Computed values

With B3LYP-D4/C-PCM with no outer waters, we obtain for the triply charged cation [Fe(C$_{3}$H$_{4}$N$_{2}$)$_{3}$(H$_{2}$O)$_{3}$]³⁺ in water (octahedral, sextet, ligand bound by 3 ring N, protonated at ring N ×3; ligand, in any protonation state: imidazole) a bond length from Fe to the ligand's ring N of 2.052 Å and a bond length from Fe to water of 2.113 Å.